crystal; symmetry; system; method; remark; result
ordered PbS0.25Te0.75; C2/m; uniaxially strained by +1.5% along [010]; MACE-MPA-0 (machine-learned potential); -; average volume per atom 33.4 Å^3/atom
Co; R-3m; -; GGA-PBEsol; without LO-TO splitting; highest Γ-point phonon frequency 287 cm-1